DFT results

| Crystal | Space group | Case | Functional | Remark | Axial ⁹¹Zr hyperfine coupling b (A∥ = a + 2b) [MHz] |
|---|---|---|---|---|---|
| monoclinic ZrO2 | P21/c | Cl on O's site next to Si on Zr's site, charge 0, spin 1/2, on the O site with 3 Zr at a mean 2.09 Å, about C1 symmetry, nucleus: Zr with 7 O at 2.07 to 2.27 Å, 3.18 Å from the atom with the most spin | r2SCAN on HSE06 geometries | hardly checked against measurements for such a metal; this charge is never the stable one; the orbital term is left out, and may be large; the isotropic part lacks core polarization; in a test radical the isotropic part was over 25% off the all-electron value | -6.60 |